Simulation summary

rVV10 run on TiZrSSe3 (P3m1, No. 156) finished: atomic volume = 24 Å³ per atom